Calculated properties

At the r²SCAN level, MgScAlHfO<sub>6</sub> (R3) (on the lattice of MgAlGaHfO6) (remark: doubtful) shows a directionally averaged hole effective mass (harmonic mean) of 1.252 m0.

According to PBEsol, MgCd<sub>2</sub>S<sub>3</sub> (P3m1) has a directionally averaged hole effective mass (harmonic mean) of 0.395 m0.

At the GAM level, Xe (Fm-3m) (at 4 GPa) shows a directionally averaged hole effective mass (harmonic mean) of 0.849 m0.

According to rVV10, C6H8Al2O4 (P-1) (remark: doubtful) has a directionally averaged hole effective mass (harmonic mean) of 1.244 m0.

At the r²SCAN level, Mg<sub>3</sub>ZnSn<sub>2</sub>Si<sub>2</sub>O<sub>12</sub> (P1) shows a directionally averaged hole effective mass (harmonic mean) of 2.506 m0.

At the LDA level, KBa<sub>2</sub>O<sub>6</sub>Br (Fm-3m) (remark: doubtful) shows a directionally averaged hole effective mass (harmonic mean) of 2.055 m0.

According to LDA, Li<sub>5</sub>PO (P4/mmm) has a directionally averaged hole effective mass (harmonic mean) of 0.365 m0.

According to r2SCAN+D3(BJ), C<sub>12</sub>H<sub>10</sub>Cl<sub>2</sub>CdN<sub>2</sub>O<sub>4</sub> (P-1) (remark: doubtful) has a directionally averaged hole effective mass (harmonic mean) of 1.804 m0.

According to r2SCAN+D3(BJ), C<sub>5</sub>H<sub>9</sub>NO<sub>6</sub>S (P-1) (+3% uniaxial strain along [001], other dimensions held) (remark: doubtful) has a directionally averaged hole effective mass (harmonic mean) of 4.662 m0.

At the OFR2 level, SbScO3 (R3m) shows a directionally averaged hole effective mass (harmonic mean) of 1.712 m0.

According to LDA, BaSrTl<sub>4</sub>O<sub>4</sub> (P2/m) has a directionally averaged hole effective mass (harmonic mean) of 0.576 m0.

At the PBEsol level, Hf<sub>3</sub>GeO<sub>8</sub> (Cmmm) (remark: doubtful) shows a directionally averaged hole effective mass (harmonic mean) of 0.785 m0.

According to PBEsol, KF<sub>2</sub>H (R-3m) (remark: doubtful) has a directionally averaged hole effective mass (harmonic mean) of 4.942 m0.

At the PBEsol level, TiSi<sub>4</sub>C<sub>5</sub> (R3m) (-1% uniaxial strain along [1-100]) shows a directionally averaged hole effective mass (harmonic mean) of 0.866 m0, a strain energy of 1.340 meV/atom and a uniaxial tensile stress (negative in compression) of -3.889 GPa.

At the SCAN+rVV10 level, CsGeS<sub>3</sub> (P-1) shows a directionally averaged hole effective mass (harmonic mean) of 1.994 m0.

At the PBEsol level, scheelite LuNbO<sub>4</sub> (I4<sub>1</sub>/a) (+0.8% biaxial strain in the (001) plane) shows a directionally averaged hole effective mass (harmonic mean) of 1.973 m0, a strain energy of 1.486 meV/atom and an average of the two in-plane principal stresses (tension taken as positive) of 2.803 GPa.